First-principles data

We ran r²SCAN on a Ni(Rh) center in Rh2PdSb [I4/mmm] (1 in every 16 substituted) and found that its lattice constant a is 4.149 Å, its lattice constant c is 7.135 Å, its mean distance from the doped site to its 12 nearest neighbours is 2.766 Å and its change in volume per atom is -0.523 %.
We ran HSE06 on a N(O) center in BeCdO2 [I-42d] (5% N doping) and found that its lattice constant a is 4.621 Å, its lattice constant c is 7.811 Å, its mean distance from the doped site to its 2 nearest neighbours is 1.722 Å and its change in volume per atom is 0.647 %.
When a Mo(P) center in Cu3PSe4 [I-42m] (1 in every 5 substituted) is calculated with r²SCAN, the lattice constant a is 5.508 Å, the lattice constant c is 10.87 Å, the mean distance from the doped site to its 4 nearest neighbours is 2.396 Å and the change in volume per atom is 0.825 %.
We ran GGA-PBEsol on Zr8Fe3Pt [C222] and found that its lattice constant a is 5.603 Å, its lattice constant b is 8.943 Å, its lattice constant c is 8.870 Å, its density is 8.163 g/cm³, its mean distance to the nearest neighbour is 2.669 Å and its mean distance from Fe to its 10 nearest neighbours is 2.718 Å.
When NbVO5 [C2/m] is calculated with r²SCAN+D3(BJ) (remark: doubtful: a label or description may not fit the structure that was computed), the lattice constant a is 10.03 Å, the lattice constant b is 3.695 Å and the lattice constant c is 10.90 Å.
When a Cd(Ag) center (next to 6 Ag and 6 Co) in Co5Ag3 [P1] (1 in every 12 substituted) is calculated with GGA-PBEsol, the lattice constant a is 2.630 Å, the lattice constant b is 4.605 Å, the lattice constant c is 8.939 Å, the mean distance from the doped site to its 12 nearest neighbours is 2.696 Å and the change in volume per atom is 0.414 %.
When a Si(Sb) center in MnRhSb [F-43m] (1 in every 8 substituted) is calculated with r²SCAN, the lattice constant a is 6.059 Å, the mean distance from the doped site to its 4 nearest neighbours is 2.481 Å and the change in volume per atom is -2.044 %.
When a Rh(Ir) center (next to 4 Ir and 8 Nb) in Nb3Ir4Zn [P4/mmm] (1 in every 16 substituted) is calculated with r²SCAN, the lattice constant a is 2.884 Å, the lattice constant c is 14.71 Å, the mean distance from the doped site to its 12 nearest neighbours is 2.830 Å and the change in volume per atom is -0.070 %.
We ran r²SCAN on Be substituting for Cu (site 1 of 5) in Cu2WO4 [P-1] (1 in 8) and found that its lattice constant a is 5.683 Å, its lattice constant b is 7.889 Å, its lattice constant c is 8.201 Å, its mean distance from the doped site to its 2 nearest neighbours is 1.572 Å and its change in volume per atom is -1.212 %.
When a Ga(Ge) center in GeSi5 [Pmn2_1] (1 in every 4 substituted) is calculated with r²SCAN, the lattice constant a is 3.871 Å, the lattice constant b is 11.60 Å, the lattice constant c is 5.498 Å, the mean distance from the doped site to its 4 nearest neighbours is 2.391 Å and the change in volume per atom is 0.163 %.
We ran r²SCAN on Sc4O5 [I4/m] and found that its lattice constant a is 6.947 Å, its lattice constant c is 4.335 Å, its density is 4.125 g/cm³, its mean distance to the nearest neighbour is 2.149 Å and its shortest distance between two atoms is 2.149 Å.
When SrCoSeO6 [P312] is calculated with r²SCAN, the lattice constant a is 4.847 Å, the lattice constant c is 5.440 Å, the density is 4.825 g/cm³, the mean distance to the nearest neighbour is 1.886 Å and the shortest distance between two atoms is 1.801 Å.
When a Co(As) center in Ag3AsO4 [P-43n] (1 in every 4 substituted) is calculated with r²SCAN, the lattice constant a is 6.100 Å, the mean distance from the doped site to its 4 nearest neighbours is 1.816 Å and the change in volume per atom is -1.935 %.
We ran r²SCAN on Si substituting for P in BaNbP2O8 [P-3m1] (16.7% Si) and found that its lattice constant a is 5.254 Å, its lattice constant c is 7.448 Å, its mean distance from the doped site to its 4 nearest neighbours is 1.618 Å and its change in volume per atom is 0.440 %.
When a Sb(Sn) center in stannite-type Cu2MnSnSe4 (1 in every 4 substituted) is calculated with r²SCAN, the lattice constant a is 5.773 Å, the lattice constant c is 11.43 Å, the mean distance from the doped site to its 4 nearest neighbours is 2.686 Å and the change in volume per atom is 0.469 %.
We ran r²SCAN+rVV10 on a P(Sb) center (site 2 of 4) in Sb4Te3 [R-3m] (1 in every 32 substituted) and found that its lattice constant a is 4.290 Å, its lattice constant c is 84.46 Å, its mean distance from the doped site to its 6 nearest neighbours is 3.016 Å and its change in volume per atom is -0.603 %.